DFT results

At the HSE06+D3 level, tungsten ditelluride (R3m, #160) shows a high-frequency dielectric constant of 15.22, a frequency of the lowest-lying optic mode at the zone centre of 134 cm^-1 and a highest optical phonon frequency for q → 0 including the nonanalytic term of 262 cm^-1.
According to r2SCAN meta-GGA, barium perchlorate (Fddd, #70) has a high-frequency dielectric constant of 2.34, a wavenumber of the softest optical phonon of -60 cm^-1 and a highest optical phonon frequency for q → 0 including the nonanalytic term of 1226 cm^-1.
According to GGA-PBEsol, lithium sulfate (Fddd, #70) has a high-frequency dielectric constant of 2.56, a frequency of the lowest-lying optic mode at the zone centre of -125 cm^-1 and a highest optical phonon frequency for q → 0 including the nonanalytic term of 1195 cm^-1.
At the r2SCAN meta-GGA level, Li2PoO3 (C2/m) shows a high-frequency dielectric constant of 4.83, a wavenumber of the softest optical phonon of -216 cm^-1 and a highest optical phonon frequency for q → 0 including the nonanalytic term of 592 cm^-1.
At the r2SCAN meta-GGA level, sodium tetraiodoaluminate (Pmn21, #31) shows a high-frequency dielectric constant of 3.36.
At the HSE06 hybrid DFT level, Li2CuBN2 (P42/mnm) shows a high-frequency dielectric constant of 4.84, a frequency of the lowest-lying optic mode at the zone centre of 120 cm^-1 and a highest optical phonon frequency for q → 0 including the nonanalytic term of 1830 cm^-1.
At the r2SCAN meta-GGA level, LaAgCdP2 (P3m1, #156) shows a high-frequency dielectric constant of 13.24, a frequency of the lowest-lying optic mode at the zone centre of 69 cm^-1 and a highest optical phonon frequency for q → 0 including the nonanalytic term of 290 cm^-1.
At the r2SCAN meta-GGA level, niobium oxytribromide (P-421m, #113) shows a high-frequency dielectric constant of 4.63.
At the r2SCAN meta-GGA level, TlPbLuF6 (F-43m, #216) shows a high-frequency dielectric constant of 2.54, a frequency of the lowest-lying optic mode at the zone centre of -83 cm^-1 and a highest optical phonon frequency for q → 0 including the nonanalytic term of 535 cm^-1.
At the r2SCAN meta-GGA level, PbAs2O6 (P-31m, #162) shows a high-frequency dielectric constant of 4.12, a frequency of the lowest-lying optic mode at the zone centre of 82 cm^-1 and a highest optical phonon frequency for q → 0 including the nonanalytic term of 756 cm^-1.
According to r2SCAN meta-GGA, Ho(IO3)3 (R-3, #148) has a high-frequency dielectric constant of 3.62.
According to r2SCAN meta-GGA, NBBF (R32, #155) has a high-frequency dielectric constant of 2.19, a wavenumber of the softest optical phonon of -2 cm^-1 and a highest optical phonon frequency for q → 0 including the nonanalytic term of 1434 cm^-1.